First-principles data

According to r2SCAN+rVV10, the (1 0 -1) facet of cesium tetrachloroaurate (CsAuCl₄) (C2/c, #15) (Cl-terminated, with Cl and CsAu beneath) has a surface energy γ of 0.17 J/m².
At the r²SCAN level, the (1 0 1) facet of Ta₃W (Immm, #71) (terminated by half a plane of W, with Ta beneath) shows a surface energy γ of 3.17 J/m².